DFT results

According to r²SCAN+rVV10, the band of the rock of CH3 bonded to C (mixed with the rock of CH3 bonded to N; rock of CH2 bonded to C and N; the highest in wavenumber of 4 such; one mode per cell) at the reacting site after the step O-H* + Hf(NEtMe)4 → O-Hf(NEtMe)3* + HNEtMe on amorphous SiO2 with a surface OH density of 4.1 nm⁻² (cell covering 1.5 square nanometres) (remark: one small patch, and a learned potential made the glass; the product may have lower forms) has a band composition (share of the assigned motion) of 26 %.